r2SCAN meta-GGA run on melt-quenched amorphous In32.6Sn6.2O61.2 (remark: a learned potential made the glass) finished: static dielectric constant = 16.5
r2SCAN with HSE06's shift run on melt-quenched amorphous GeSiTe (atomic ratio Ge:Si:Te = 5:18:77) (remark: a learned potential made the glass; this method failed a lab check: Tauc gap, between like materials) finished: calculated Tauc gap = 0.932 eV